Calculated properties

Calculations on tetragonal (P42/nmc) HfO2 with Si on 6.25% of the cation sites (clamped to the polar phase's (001) plane at 0% biaxial strain, in its own lowest orientation, one quasi-random Hf30Si2O64 cell) with r2SCAN+rVV10 (remark: the tetragonal cell is distorted, and is tetragonal only on average) yield an average dynamical charge of Si, Born (transverse) of 3.90 e, an average dynamical charge of Hf, Born (transverse) of 5.17 e and an average dynamical charge of O, Born (transverse) of -2.55 e.